{"formula": "KTaO3", "sg": "Pm-3m, cubic", "case": "cubic perovskite structure, in tension along [111], other stresses relaxed", "xc": "DFT-r2SCAN", "remark": "run without spin, though a magnetic state lies lower at the highest stress; past the first instability in r2SCAN", "d(K–O) of the most stretched bond at tensile strain ε = 30% [Å]": 3.366, "d(K–O) of the most stretched bond at tensile strain ε = 32.5% [Å]": 3.416, "d(K–O) of the most stretched bond at tensile strain ε = 35% [Å]": 3.466, "d(K–O) of the most stretched bond at tensile strain ε = 37.5% [Å]": 3.517, "d(K–O) of the most stretched bond at tensile strain ε = 40% [Å]": 3.569, "d(K–O) of the most stretched bond at tensile strain ε = 42.5% [Å]": 3.620}